PBE0-D3(BJ)/SMD//B3LYP-D4 predicts that the aqueous oxidation of the Si-C bond of Si(OSiH3)2(OH)-CH3 (a cluster model of a low-k organosilicate) by peracetic acid (multistep oxidation in 1 M etchant with 3 extra explicit solvent waters) (remark: this method missed its lab check) has an activation free energy at 25 °C (largest rise from the reactants or any earlier minimum) of 139.3 kJ/mol and a log10 k (Eyring, per bond, k in s⁻¹, 25 °C, 1 M etchant) of -11.6.

HSE06 gives an O atom (bonded to 1 C at 1.56 Å and 2 Si at 1.71 to 1.76 Å; 1.8 Å from the defect's centre; 0.8 Å into the amorphous SiO2 from the interface) at a Si dangling bond (backed by three C) (charge +1; 0.6 Å into the 4H-SiC from the interface) in a stack of SiO2 layer on the 4H-SiC(1-100) surface (remark: one small model of the interface) a net charge on O from ground-state IAO population analysis of -0.60 e.